compound; system; functional; remark; number of contacts per unit area between film Hf and electrode Rh atoms [per nm²]; shortest distance from a film hafnium atom to an electrode rhodium atom [angstrom]; mean separation of film Hf and electrode Rh atoms in contact across the interface [angstrom]; number of contacts per unit area between film Zr and electrode Rh atoms [per nm²]; shortest distance from a film zirconium atom to an electrode rhodium atom [angstrom]; mean separation of film Zr and electrode Rh atoms in contact across the interface [angstrom]
a shorted capacitor of polar (Pca21) Hf0.5Zr0.5O2 (111) between Rh(111) electrodes; 6 cation planes thick, ordered alloy, fcc Rh strained to fit the film, abrupt single-domain model, polarization counted from cubic fluorite, with 1/2 H added for each outermost cation at its top interface, polarized away from the top interface, at the interface that the polarization points away from; r2SCAN+rVV10; not checked against measurements; 15.5; 3.07; 3.49; 11.0; 3.23; 3.46